Computed values

## (001)-oriented silicon with a clean 2×1 surface, reaction Si3H8(g) → SiH(SiH3)2* + H* (dissociative adsorption) at facing atoms of two dimer rows (bare Si and bare Si), 2.36 nm² cell
RPBE//r²SCAN+rVV10 results
remark: not checked against measurements
pre-reaction adsorption energy (negative = energetically favorable): 0.18 eV

## SiCl$_2$(CH$_3$)$_2$(ads) → SiCl$_2$CH$_3$(ads) + CH$_3$(ads) on Ni(111)
optB88-vdW//rev-vdW-DF2 results
remark: the same calculation in rev-vdW-DF2 missed its lab check; only an estimate, as no saddle converged; further bonds break past the saddle
activation energy (E$_a$) relative to the adsorbed reactant state: 0.70 eV
apparent activation barrier, referenced to the gas-phase reactant: 0.05 eV